formula	space group	functional	result
LaGe2TaO8	I-4m2	PET-OMat-S (machine-learned potential)	Hill-averaged shear modulus GH 61.74 GPa; isotropic Young's modulus in the Voigt–Reuss–Hill (VRH) scheme 165.1 GPa; elastic constant C11 293.2 GPa; elastic constant C12 61.27 GPa; elastic constant C13 114.7 GPa; elastic constant C33 384.6 GPa
BaMgAg	P-6m2	PET-OMAD-S (machine-learned potential)	Hill-averaged shear modulus GH 9.61 GPa; isotropic Young's modulus in the Voigt–Reuss–Hill (VRH) scheme 25.64 GPa; elastic constant C11 42.46 GPa; elastic constant C12 27.36 GPa; elastic constant C13 17.10 GPa; elastic constant C33 31.62 GPa
Ni₂AuCu	P4/mmm, #123	PET-OMat-S (machine-learned potential)	Hill-averaged shear modulus GH 59.40 GPa; isotropic Young's modulus in the Voigt–Reuss–Hill (VRH) scheme 160.0 GPa; elastic constant C11 218.2 GPa; elastic constant C12 147.9 GPa; elastic constant C13 153.0 GPa; elastic constant C33 218.8 GPa
AuAlSe₂	Pccm, #49	PET-OMat-S+D3(BJ) (machine-learned potential)	Hill-averaged shear modulus GH 14.01 GPa; isotropic Young's modulus in the Voigt–Reuss–Hill (VRH) scheme 35.58 GPa; maximum phonon frequency at Γ (simulation cell) 426.7 cm^-1; νH 0.270
RbNa₂LaI₆	R3, #146	GGA-PBEsol	Hill-averaged shear modulus GH 3.62 GPa; isotropic Young's modulus in the Voigt–Reuss–Hill (VRH) scheme 9.84 GPa; elastic constant C11 16.40 GPa; elastic constant C12 10.51 GPa; elastic constant C13 8.77 GPa
CaMg₂PAs	P3m1, #156	PET-MAD-S 1.6 (machine-learned potential)	Hill-averaged shear modulus GH 42.94 GPa; isotropic Young's modulus in the Voigt–Reuss–Hill (VRH) scheme 101.6 GPa; elastic constant C11 116.2 GPa; elastic constant C12 31.19 GPa; elastic constant C13 24.20 GPa; elastic constant C33 93.69 GPa
Hf₂Ta₃Rh	R3̄m, #166	SevenNet-l3i5 (machine-learned potential)	Hill-averaged shear modulus GH 31.37 GPa; isotropic Young's modulus in the Voigt–Reuss–Hill (VRH) scheme 88.35 GPa; elastic constant C11 207.5 GPa; elastic constant C12 131.3 GPa; elastic constant C13 137.6 GPa; elastic constant C33 215.4 GPa
Ba2PdCuP2	P-6m2	PET-OMat-S (machine-learned potential)	Hill-averaged shear modulus GH 29.97 GPa; isotropic Young's modulus in the Voigt–Reuss–Hill (VRH) scheme 77.02 GPa; elastic constant C11 109.4 GPa; elastic constant C12 50.06 GPa; elastic constant C13 32.19 GPa; elastic constant C33 94.11 GPa
ordered Ba₀.₂Sr₀.₈O	C2/m, #12	PET-OMAD-S (machine-learned potential)	Hill-averaged shear modulus GH 50.55 GPa; isotropic Young's modulus in the Voigt–Reuss–Hill (VRH) scheme 125.8 GPa; νH 0.245; polycrystalline longitudinal elastic wave velocity vl 5.286 km s⁻¹; isotropic aggregate VS 3.074 km s⁻¹; elastic-constant Debye temperature TD 390.2 K
Cu₂AlBSe₄	I4̄, #82	PET-OMAD-S (machine-learned potential)	Hill-averaged shear modulus GH 33.68 GPa; isotropic Young's modulus in the Voigt–Reuss–Hill (VRH) scheme 88.79 GPa; elastic constant C11 110.6 GPa; elastic constant C12 64.16 GPa; elastic constant C13 68.03 GPa; elastic constant C33 111.0 GPa
Ga4AlP3Sb2	R3m	PET-MAD-S 1.6 (machine-learned potential)	Hill-averaged shear modulus GH 38.92 GPa; isotropic Young's modulus in the Voigt–Reuss–Hill (VRH) scheme 97.32 GPa; elastic constant C11 120.2 GPa; elastic constant C12 37.67 GPa; elastic constant C13 33.00 GPa; elastic constant C33 137.5 GPa
ordered Ba₀.₂₅Sr₀.₅Ca₀.₂₅Se	P2/m, #10	PET-OMAD-S+D3(BJ) (machine-learned potential)	Hill-averaged shear modulus GH 28.75 GPa; isotropic Young's modulus in the Voigt–Reuss–Hill (VRH) scheme 72.14 GPa; νH 0.255; polycrystalline longitudinal elastic wave velocity vl 4.266 km s⁻¹; isotropic aggregate VS 2.448 km s⁻¹; elastic-constant Debye temperature TD 263.7 K